Simulation summary

1. ScNi2Ga (space group Fm-3m): hybrid DFT (HSE06) density of states within about 0.2 eV of the Fermi level 0.435 states/eV per atom, mean Fermi velocity 6.630 10⁵ m/s
2. Sc4CdAg (space group Cmmm): DFT (r2SCAN) volume 22.5 Å³ per atom
3. Ti3MoN2(100) slab (space group C2/m), 8.5 Å film: DFT (r2SCAN) density of states within about 0.2 eV of the Fermi level 0.592 states/eV per atom
4. YZr5In6 (space group Immm), (001) surface, 20.0 Å film: DFT (LDA) (remark: doubtful: it includes the strain energy of another functional's geometry) surface energy 1.57 J/m²
5. BeSeO (space group P213): AK13 mean electron effective mass 0.90 electron masses
6. La5Se4S(110) slab (space group I4/mmm), 6.0 Å film: hybrid DFT (HSE06) density of states within about 0.2 eV of the Fermi level 0.340 states/eV per atom
7. CaIrInGa2Al (space group Pmma): hybrid DFT (HSE06) density of states within about 0.4 eV of the Fermi level 0.223 states/eV per atom
8. RuTlF6 (space group R-3m), (11-20) surface, 3.9 Å film: hybrid DFT (HSE06) electron affinity 5.79 eV